| Compound | Space group | Case | Functional | Result |
|---|---|---|---|---|
| Ga$_{4}$Ti$_{2}$Y | I4/mmm | - | PBEsol | formation energy -0.6 eV/atom |
| CaLaIr4Ga4 | P4/mmm | (001) surface | the study of adsorption in HSE06 (starting from r2SCAN's structures) | adsorption energy of H by HSE06 -0.28 eV; adsorption energy of S by HSE06 -1.141 eV; adsorption energy of H less that of S by HSE06 0.86 eV |
| Ca$_{2}$P$_{3}$Pd$_{2}$Pt$_{2}$ (114) surface | I$\bar{4}$m2 | - | the study of adsorption in HSE06 (starting from r2SCAN's structures) | adsorption energy of OH by HSE06 -0.29 eV; adsorption energy of O by HSE06 0.00 eV; adsorption energy of O less that of OH by HSE06 0.30 eV |
| As$_{2}$BaCuMn | I$\bar{4}$m2 | - | r2SCAN | largest atomic moment 3.83 μB; magnetisation 0.42 T; size of the spin polarisation at Fermi level 100 %; lead of parallel spins over the best other order 81 meV per magnetic atom |